Calculated properties

## YScCd [I4mm]
HSEsol results
remark: without LO-TO splitting
maximum zone-center phonon frequency (no LO-TO splitting): 170 1/cm

## Al3PAsSb [Cm], at 0.5 GPa
PBEsol results
remark: without LO-TO splitting
maximum zone-center phonon frequency (no LO-TO splitting): 417 1/cm

## O2PbZn [No. 62], at 8 gigapascals
PBEsol results
remark: without LO-TO splitting
maximum zone-center phonon frequency (no LO-TO splitting): 523 1/cm

## Li4Sb2Sr [No. 166], +4.5% [1-100]/[0001] shear strain
PET-OMat-S (machine-learned potential) results
remark: without LO-TO splitting
maximum zone-center phonon frequency (no LO-TO splitting): 384 1/cm

## Al3AsP2 [No. 44], -1.6% equibiaxial strain in (001)
r2SCAN results
remark: without LO-TO splitting
maximum zone-center phonon frequency (no LO-TO splitting): 447 1/cm

## Ga2AlN3 [I-4m2]
PBEsol results
remark: without LO-TO splitting
maximum zone-center phonon frequency (no LO-TO splitting): 733 1/cm

## ordered ZnS0.6Te0.4 [No. 5]
r2SCAN results
remark: without LO-TO splitting
maximum zone-center phonon frequency (no LO-TO splitting): 309 1/cm

## K2NiF4-type Ca2O4Si, +2% equibiaxial strain in (100)
r²SCAN+D4 results
remark: without LO-TO splitting
maximum zone-center phonon frequency (no LO-TO splitting): 795 1/cm